Calculated properties

* Ti2CuAl in P4/mmm, neutral Ti-on-Al antisite, 32-atom cell: PBEsol average nearest-neighbor outward relaxation at the defect site 0.030 angstrom, max. displacement of host atoms 0.071 angstrom